Calculated properties

With r2SCAN, we obtain for Ga4Al3In3P4Sb6 (Cm) a mean atomic volume of 27.0 Å3/atom.
Calculations on Mn3Fe3Co2Pt2 (No. 99) with PBEsol yield a mean atomic volume of 12.1 Å3/atom.
With r2SCAN+rVV10, we obtain for PtS2Cl6 (P-1) (remark: doubtful) a directional harmonic mean hole mass ⟨1/mh*⟩⁻¹ of 1.719 m_e.
With HSE06, we obtain for ZrC12 (No. 225) a near-Fermi-level density of states (DOS, window half-width ≈ 0.4 eV) of 0.333 states/eV per atom.
With r2SCAN, we obtain for perovskite zinc metagermanate (No. 62) a me* of 0.25 m_e.
With LDA, we obtain for YCoIn5 (P4/mmm) a mean atomic volume of 20.8 Å3/atom.
With HSE06, we obtain for VCrPt6 (No. 123) (ε_biax = -1.5% in the (001) plane) (remark: doubtful: the cells may be in different spin or electronic states, so their differences needn't come from the stated change) a near-Fermi-level density of states (DOS, window half-width ≈ 0.2 eV) of 0.594 states/eV per atom, a spin polarization P close to the Fermi level of 29.05 %, a maximum local spin moment of 3.491 Bohr magnetons and an elastic strain energy of 5.548 meV per atom.
With LDA, we obtain for TiTaO4 (No. 12) a net magnetic moment μ of 0.06 μ_B/atom.
With PBEsol, we obtain for In3Ga3P5As (No. 156) (remark: doubtful) an ε(0) of 14.9.
Calculations on SrAu2GeO4 (No. 23) with evGW0@r2SCAN yield a calculated lowest direct band-gap energy E_dir of 2.705 eV and a median of the energy distribution of optical transitions of 7.456 eV.
Calculations on 1T-VTe2 (P-3m1) (spins ferromagnetic) with LDA (VWN) yield a near-Fermi-level density of states (DOS, window half-width ≈ 0.4 eV) of 0.847 states/eV per atom, a spin polarization P close to the Fermi level of 2.12 % and a maximum local spin moment of 0.131 Bohr magnetons.
With PBEsol, we obtain for ordered In0.5Sc0.5N (No. 164) (P-3m1-type order, 50% pairs of dissimilar atoms) a mean atomic volume of 13.9 Å3/atom.
With PBEsol, we obtain for Ti3SnO (No. 221) an enthalpy of formation of -1.28 eV/atom.
With PET-MAD-S 1.6 (machine-learned potential), we obtain for ZrTa3C2 (No. 12) an enthalpy of formation of -0.69 eV/atom.
With PBEsol, we obtain for Cd6S2SeTe3 (P3m1) (+1% uniaxial strain along [0001]) a mean atomic volume of 30.0 Å3/atom.
With PBEsol+SOC, we obtain for VNbCo6 (No. 187) a near-Fermi-level density of states (DOS, window half-width ≈ 0.2 eV) of 0.929 states/eV per atom.